{"compound": "HfSi2GeSe8", "space_group": "Cmm2", "method": "MACE-MPA-0 (machine-learned potential)", "lowest optical phonon at the zone centre (negative if imaginary) [cm⁻¹]": -102.8}
{"compound": "Ti₂Mo₂C₃", "space_group": "C2/m", "method": "GGA-PBEsol", "formation energy [eV per atom]": -0.64}